Computed values

1. low-density non-crystalline InGaZnO₄ (mass density 4.75 g/cm³), Ga atom (bonded to 4 O at 1.80 to 1.89 Å), no defects, quench #3: r2SCAN (remark: such values missed their lab check; a learned potential made the glass) ⁷¹Ga quadrupole coupling C_Q (eQV_zz/h) 24.2 MHz, asymmetry η_Q of the quadrupole coupling tensor 0.47